Calculated properties

According to DFT (r2SCAN), the carbon-containing 22° asymmetric GB with boundary planes (10 9̄ 1̄ 7) and (5 1̄1 6 7) in hcp ruthenium (putative ground state, 6.75 solutes/nm²) (remark: not checked against measurements) has a mean E_seg per solute from the lowest-energy site in bulk Ru, negative if bound of -1.34 eV.